CH3N(C)CH2CN(CH3)CH3 adsorbed on Ni(111) | RPBE//rev-vdW-DF2 (remark: the same calculation in rev-vdW-DF2 missed its lab check) | ΔE_f (vs. CH₄(g), NH₃(g), H₂(g)): 9.06 eV
adsorbed SiOC(CF₃)(CHC(CF₃)(O)) on Ir(211) | optB88-vdW//rev-vdW-DF2 (remark: the same calculation in rev-vdW-DF2 missed its lab check) | formation energy with gas-phase H₂O, CH₄, SiH₄, HF and H₂ molecules as reference: 4.84 eV
O vacancy in the vicinity of the a-In₃GaZn₂O₈/a-HfO₂ interface, at a depth of 5.5 Å in amorphous HfO₂ from interface 2, 3-fold coordinated by Hf, E_F = E_VBM of a-In₃GaZn₂O₈, relative to molecular O₂ | r2SCAN (remark: one site in one model; not converged with the cell's size; a lower structure may be missing; not checked against measurements) | formation energy of the +2 charge state: 0.09 eV
HCOO on Cl/Rh(111) at an Cl precoverage of 6.0 atoms/nm², A = 1.01 nm² | rev-vdW-DF2 (remark: this method missed its lab check on clean surfaces) | ΔE_f (vs. H₂O(g), CH₄(g), H₂(g)): 1.42 eV | adsorption energy relative to that on the clean surface (positive = destabilized): 0.29 eV
oxygen interstitial (O_i) in amorphous In-Zn oxide with In:Zn = 1:3, at a site where it rests at charge 0 as a peroxide ion, with O bonded to Zn at 2.06 Å, Zn at 2.06 Å, In at 2.40 Å, and O bonded to Zn at 1.96 Å, Zn at 2.16 Å, Zn at 2.24 Å, Fermi level at the conduction band minimum, against ½O2 | r2SCAN (remark: a learned potential made the glass; not checked against measurements, and a related check on crystals missed; one site in one model; includes a lasting rearrangement of the glass) | energy required to form the defect in charge state -2: -0.45 eV
single water molecule incorporated molecularly or as two hydroxyl groups in amorphous indium gallium zinc oxide (In:Ga:Zn = 2:1:3), at a site beside a void where it rests at charge 0 as two hydroxyls, with O bonded to Zn at 2.08 Å, In at 2.20 Å, In at 2.30 Å, and O bonded to Zn at 2.00 Å, Zn at 2.01 Å, Zn at 2.31 Å, Fermi level at the conduction band minimum, against water vapour | HSE06 (remark: a learned potential made the glass; not checked against measurements, and a related check on crystals missed; without dispersion; one site in one model; includes a lasting rearrangement of the glass) | energy required to form the defect in charge state 0: -0.89 eV
C* on Ru(10-11) | rev-vdW-DF2 (remark: this method missed its lab check) | energy of formation from CH₄(g) and H₂(g): 0.50 eV
one F atom replacing one O atom in a-InGaZnO₄, O site with Zn–O = 1.91 Å and In–O = 2.16, 2.16, 2.29 Å before defect formation, E_F = E_CBM, chemical potentials from ½F₂ and ½O₂ | HSE06 (relaxed in HSE06) (remark: a learned potential made the glass; not checked against measurements; one site in one model) | energy required to form the defect in charge state +1: -0.71 eV
N(CH₃)₂/Mo(111) adsorption system | r2SCAN+rVV10//rev-vdW-DF2 (remark: the same calculation in rev-vdW-DF2 missed its lab check) | ΔE_f (vs. CH₄(g), NH₃(g), H₂(g)): 0.58 eV
nitrogen-on-oxygen substitutional defect in amorphous indium-gallium-zinc oxide (In:Ga:Zn molar ratio of 1:2:1), O site originally coordinated by Ga (1.85 Å), Zn (1.94 Å) and In (2.27 Å), E_F at the CBM, referenced to ½N₂ and ½O₂ | r2SCAN (remark: a learned potential made the glass; not checked against measurements, and a related check on crystals missed; one site in one model) | energy required to form the defect in charge state +1: 5.73 eV | energy required to form the defect in charge state -1: 4.02 eV
Co(CH₂CHCH)* on Co/Si-terminated CoSi(100) | RPBE//rev-vdW-DF2 (remark: the same calculation in rev-vdW-DF2 missed its lab check) | formation energy w.r.t. Co(s) + CH₄(g) + H₂(g): 4.02 eV
CNH₂ on Si-terminated NbSi₂(10-12) | RPBE//rev-vdW-DF2 (remark: the same calculation in rev-vdW-DF2 missed its lab check; the surface itself rearranges) | ΔE_f (vs. CH₄(g), NH₃(g), H₂(g)): 2.03 eV
nitrogen vacancy near the Si₃N₄/Si(111) interface, depth 3.6 Å in a-Si₃N₄ from interface 2, site with 3 Si bonds, Fermi level at the Si valence-band maximum, referenced to N₂ molecules | r2SCAN (remark: one site in one model; not checked against measurements) | formation energy of the +3 charge state: 2.74 eV
atomic H adsorbed on Al-terminated θ-CuAl2(001) | r2SCAN+rVV10//rev-vdW-DF2 (remark: the same calculation in rev-vdW-DF2 missed its lab check) | energy of formation from H₂(g): -0.07 eV
CH2 adsorbed on Ru/Si-terminated CsCl-type RuSi(110) | rev-vdW-DF2 (remark: this method missed its lab check) | energy of formation from CH₄(g) and H₂(g): 1.27 eV
nitrogen-on-oxygen substitutional defect in amorphous indium-gallium-zinc oxide (In:Ga:Zn molar ratio of 5:1:3), O position, pre-defect bond distances (Å): 1.99 (Zn), 2.08 (In), 2.12 (Zn), 2.19 (In), E_C − E_F = 0, ref. ½N₂ and ½O₂ | HSE06 (relaxed in HSE06) (remark: a learned potential made the glass; not checked against measurements, and a related check on crystals missed; one site in one model; may include the glass's own relaxation) | energy required to form the defect in charge state +1: 4.98 eV | energy required to form the defect in charge state 0: 4.55 eV
Mo vacancy near the interface of h-BN on monolayer MoS2, 3.1 Å into the monolayer MoS2 from interface 2, at a site bonded to 6 S, Fermi level at the VBM of monolayer MoS2, against bcc Mo | r2SCAN+rVV10 (remark: one site in one model; the carrier is trapped on other atoms nearby; not converged with the cell's size; not checked against measurements) | formation energy of the +1 charge state: 7.48 eV | formation energy of the -3 charge state: 11.83 eV
interstitial F in amorphous In-Ga-Zn oxide (In:Ga:Zn = 1:1:4), at a site where it rests at charge -1 as a fluoride ion, with F bonded to Zn at 2.24 Å, In at 2.28 Å, In at 2.32 Å, In at 2.59 Å, Fermi level at the conduction band minimum, against ½F2 | HSE06 (relaxed in HSE06) (remark: a learned potential made the glass; not checked against measurements; one site in one model) | energy required to form the defect in charge state -1: -3.02 eV
chlorine-on-oxygen substitutional defect in amorphous indium-gallium-zinc oxide (In:Ga:Zn molar ratio of 1:1:2), E_F = E_C, relative to ½Cl₂ and ½O₂, O site with neighbors Zn (1.94 Å), Zn (2.00 Å), In (2.12 Å) and Ga (2.14 Å) in the pristine host | r2SCAN (remark: a learned potential made the glass; not checked against measurements; one site in one model; includes a lasting rearrangement of the glass) | energy required to form the defect in charge state -1: 3.33 eV
self-trapped holes (a peroxide at charge +2) in amorphous In-Zn oxide (In:Zn = 2:1), on atoms within a few Å of an O site at the top of the valence band, originally bonded to Zn at 1.90 Å, Zn at 1.91 Å, Zn at 1.98 Å, Zn at 2.11 Å, Fermi level at the conduction band minimum, against the perfect film | r2SCAN (remark: a learned potential made the glass; not checked against measurements, and a related check on crystals missed; one site in one model; the holes would rather be in the valence band) | energy required to form the defect in charge state +2: 2.28 eV
CNH₂* on Al/Co-terminated CoAl(110) | r2SCAN+rVV10//rev-vdW-DF2 (remark: the same calculation in rev-vdW-DF2 missed its lab check; the slab's lower magnetic state isn't used) | ΔE_f (vs. CH₄(g), NH₃(g), H₂(g)): 0.68 eV
CH₃CH(CH₃)NCHCNCH(CH₃)CH₃ on Si-terminated CoSi₂(111) | r2SCAN+rVV10//rev-vdW-DF2 (remark: the same calculation in rev-vdW-DF2 missed its lab check) | ΔE_f (vs. CH₄(g), NH₃(g), H₂(g)): 6.67 eV
Al(CH₃) on Al/Sc-terminated Al₃Sc(111) with 9.5 preadsorbed C atoms/nm², A = 1.16 nm² | rev-vdW-DF2 (remark: this method missed its lab check on clean surfaces; the surface itself rearranges; the layer rearranges into a higher form than its reference, and a lower one may exist; the layer has a lower arrangement that the search missed; may include a further rebuilding of the surface) | formation energy w.r.t. Al(s) + CH₄(g) + H₂(g): -0.79 eV | adsorption energy relative to that on the clean surface (positive = destabilized): -0.85 eV
Al(Me-amd)Cl adsorbed on Al-terminated RuAl(100), Me-amd: N,N'-dimethylacetamidinate | rev-vdW-DF2 (remark: this method missed its lab check) | E_form (ref. Al(s), CH₄(g), NH₃(g), HCl(g), H₂(g)): 0.86 eV
Si-terminated PtSi(011) slab (axes b < a < c) carrying adsorbed SiH₂I | rev-vdW-DF2 (remark: this method missed its lab check) | ΔE_f (vs. SiH₄(g), HI(g), H₂(g)): -1.79 eV
Ni(CH3C(CH2)CH3)(tmeda)Cl adsorbed on Al/Ni-terminated NiAl(110), tmeda: tetramethylethylenediamine | rev-vdW-DF2 (remark: this method missed its lab check) | E_form (ref. Ni(s), CH₄(g), NH₃(g), HCl(g), H₂(g)): 7.46 eV
O vacancy in the vicinity of the a-SiO₂/a-Al₂O₃ interface, 2.1 Å into the a-Al₂O₃ layer from interface 2, bonded to 3 Al, E_F at E_V(a-Al₂O₃), reference: O₂ molecules | r2SCAN (remark: one site in one model; includes a wider rearrangement of the stack; not checked against measurements) | formation energy of the +1 charge state: 4.13 eV
Cl on O's site in amorphous In-Ga-Zn oxide (In:Ga:Zn = 3:1:1), mean over sites, Fermi level at the conduction band minimum, against ½Cl2 and ½O2 | r2SCAN (remark: a learned potential made the glass; not checked against measurements; the sites that gave a value needn't be typical; some sites trap no further electrons; some of its traps are shallow in r2SCAN, and may ionise in a larger cell) | energy required to form the defect in charge state -1: 3.34 eV
F_O defect in a-Ga-Zn-O (Ga/Zn = 2/1), relative to half a molecule each of F₂ and O₂, electron chemical potential at the CBM, O site originally bonded to Ga at 1.86, 1.92 and 2.02 Å | DD-PBE0 (remark: a learned potential made the glass; not checked against measurements; one site in one model) | energy required to form the defect in charge state +1: 0.25 eV | energy required to form the defect in charge state -1: -0.75 eV
SiHF on Si-terminated RhSi(011) (MnP prototype, axes b < a < c) | r2SCAN+rVV10//rev-vdW-DF2 (remark: the same calculation in rev-vdW-DF2 missed its lab check) | ΔE_f (vs. HF(g), SiH₄(g), H₂(g)): -2.33 eV